DFT results

* AlCKS6Si3(11-20) slab in R3m, no. 160: r2SCAN+rVV10 IP 5.26 eV
* AcO4Ta(010) slab in P2/c, no. 13: r2SCAN+rVV10 IP 6.54 eV
* KO2Y(10-14) slab in R-3m, no. 166: r²SCAN IP 4.08 eV
* Al3HO5(010) slab in P-1, no. 2: r²SCAN IP 5.73 eV
* N4Si2Ti(0001) slab in P-3m1, no. 164: r²SCAN IP 6.19 eV
* NaS2Y(10-14) slab in R-3m, no. 166: r²SCAN IP 5.40 eV
* F6Mg2V(110) slab in P42/mnm, no. 136: r2SCAN+U IP 4.48 eV
* α-AlHO2(100) slab: r²SCAN IP 6.95 eV